compound  symmetry  case  functional  remark  result
tetragonal Ag2Zn  I4/mmm  biaxially strained by +2.4% in the (100) plane, cell otherwise fixed  DFT-HSE06  -  minimum optical phonon frequency ω_min at the Γ point (imaginary modes negative) 77.00 cm^-1
orthorhombic Ta5Zr  Cmmm  constrained to the Ta5Nb lattice  DFT-PBEsol  without LO-TO splitting  ω_max(Γ) 191 cm^-1
tetragonal Ti2Ru  I4/mmm  -  DFT-r2SCAN  -  e-ph resistivity at room temperature (I ∥ ab) 18.01 μΩ cm; phonon-limited resistivity along the c axis at room temperature 52.61 μΩ cm; electron-phonon coupling constant λ 0.451; mean free path l_e of conduction electrons at room temperature 4.601 nm
monoclinic TaTiHfNb3Si4  Pm  -  DFT-r2SCAN  -  D_calc 8.304 g/cc; mean distance to the closest neighbouring atom 2.530 Å; a 6.717 Å; b lattice parameter 3.536 Å; unit-cell parameter c 6.722 Å; conventional unit-cell parameter β 90.36 °
triclinic MgGaAlSeS2Te  P1  -  LAK  -  ΔE_f -1.0 eV atom⁻¹
ZrRu2Si2  I4/mmm  -  DFT-PBEsol  -  ρλ perpendicular to the c-axis 15.46 10⁻¹⁶ Ω m²; c-axis resistivity–mean free path product 9.989 10⁻¹⁶ Ω m²; Poisson's ratio ν_H in the Hill approximation 0.318; polycrystalline longitudinal elastic wave velocity v_l 6.451 km s⁻¹; aggregate shear-wave velocity V_S 3.331 km s⁻¹; Debye temperature from elastic wave velocities 447.2 K
rhombohedral Cd2Fe3Si  R-3m  +2.4% (0001) biaxial strain  WC  -  electronic density of states near the Fermi level (within about 0.2 eV) 0.868 states/eV per atom; spin polarization ratio near the Fermi energy -56.47 %; maximum local spin moment 2.191 μB
monoclinic Sr3CaSn2O8  Pm  -  DFT-HSE06  -  aggregate shear-wave velocity V_S 3.254 km s⁻¹; Debye temperature from elastic wave velocities 445.0 K
hexagonal La2GaAl2Ge  P-6m2  +0.5% (0001) biaxial strain  DFT-PBEsol  -  volume 23 A^3/atom
rhombohedral InGaSc2N4  R3m  constrained to the InGaAl2N4 lattice  DFT-HSE06  -  theoretical minimum direct band gap 2.966 eV
rhombohedral SrZrN2  R-3m  -  PET-OMat-S (machine-learned potential)  -  ω_max(Γ) of the simulation cell 572.7 cm^-1
LaYRu2Co2B4  C222  +1.5% uniaxial strain along [100], other dimensions held  CHGNet 0.3.0 (machine-learned potential)  -  minimum optical phonon frequency ω_min at the Γ point (imaginary modes negative) 43.93 cm^-1
tetragonal RbKTe  P4/nmm  -  DFT-PBEsol  -  volume 43 A^3/atom
tetragonal Sb2O2Se  I4/mmm  -  SCAN  -  volume 17 A^3/atom
cubic BaLa3Pd  Pm-3m  -  DFT-r2SCAN  -  D_calc 5.316 g/cc; mean distance to the closest neighbouring atom 3.199 Å; a 5.909 Å; average La-site bond length (2 nearest neighbors) 2.954 Å
NiPt2Cu2Ga  P2/m  -  BEEF-vdW  -  electronic density of states near the Fermi level (within about 0.4 eV) 0.539 states/eV per atom; ΔH_mix relative to Ni3Cu2Ga (Cmmm) and Pt3Cu2Ga (Cmmm) -17.05 meV per atom